DFT results

When a sheet of Hf2ZrSnS8 (C2/m) (1 layer) is calculated with BEEF-vdW, the harmonic average of the effective mass of holes over crystal directions is 0.380 m₀.
When a neutral Y-on-Po antisite in YPo (Fm-3m) (32-atom cell, Y-rich) is calculated with DFT (PBEsol) (remark: doubtful), the defect formation enthalpy ΔHf is 2.48 eV.
When Tc_{Re} in Cs₃ReO₄ (Imm2) (1 in 4) is calculated with r2SCAN meta-GGA (remark: doubtful), the calculated largest energy gap near the Fermi level is 1.929 eV.
When the (11-20) surface of K5AuP2 (R-3m) (11.1 Å film) is calculated with PET-OMat-S (machine-learned potential), the surface energy σ is 0.27 J m-2.
When a sheet of CrSCl (chromium sulfide chloride) (Pmmn) (2 layers) is calculated with HSE12, the calculated electronic band gap is 2.45 eV.
We ran DFT (PBEsol) on Cr₂Pd₅Pt (I4/mmm) (remark: not the ground state) and found that its ρ is 12.23 g/cc, its mean nearest-neighbour distance is 2.712 Å, its lattice constant a is 5.423 Å, its lattice constant c is 7.676 Å, its mean bond length at the Pt site for 12-fold coordination is 2.712 Å and its mean bond length at the Pd site for 12-fold coordination is 2.712 Å.
We ran EAM (force field) on CoPdPt7 (Fmm2) and found that its atomic volume is 14.5 Å³/atom.
When the (001) surface of Cd2SSe (Pmmn) (7.8 Å film) is calculated with HSE06 hybrid DFT, the CBM depth below vacuum is 4.69 eV.
When the (100) surface of V2AgO6 (P-1) (10.4 Å film) is calculated with PBEsol+SOC (remark: doubtful), the magnetic moment is 0.04 μ_B/atom.
We ran HSE06 hybrid DFT on Ti_{Sc} in SrScSb (P4/nmm) (1 in 8) (remark: doubtful: the cells may be in different spin or electronic states, so their differences needn't come from the stated change) and found that its substitution energy is -0.01 eV.
We ran OFR2 on TaMoN₂ (P2) and found that its density of states N(E) averaged over approximately EF ± 0.4 eV is 0.393 states/eV per atom.
When In₂GaTeSe₂ (Cm) is calculated with rev-vdW-DF2 (remark: doubtful: the gap is so narrow that the bands may be crossed or inverted), the calculated electronic band gap is 0.11 eV.
When Zr₂Ga (P6₃/mmc) is calculated with DFT-LDA, the density of states N(E) averaged over approximately EF ± 0.2 eV is 0.951 states/eV per atom.
When Se_{Cl} (next to 6 Cs) in Cs₃Ag₂Cl₃Br₂ (Fmmm) (1 in 9) is calculated with r2SCAN meta-GGA, the lattice constant a is 7.378 Å, the unit cell dimension b is 7.408 Å, the lattice constant c is 27.50 Å, the mean dopant-site bond length (CN = 6) is 3.783 Å and the volumetric strain based on volume per atom is 0.911 %.
We ran r2SCAN meta-GGA on Zr₂TiGaC (Cmcm) and found that its mean bond length at the Zr site for 2-fold coordination is 2.273 Å.
When a (100)-oriented surface of Ni₄Cu₃ (I4/mmm) (3.7 Å film) is calculated with HSE12s (remark: doubtful: it includes the strain energy of another functional's geometry), the surface energy σ is 1.04 J m-2.